AlGaS2F2 in Pm, #6 | TM (remark: doubtful: it includes the strain energy of another functional's geometry) | energy of mixing ΔE_mix (reference states: GaSF and AlSF, both in space group P3m1) -0.106 meV atom⁻¹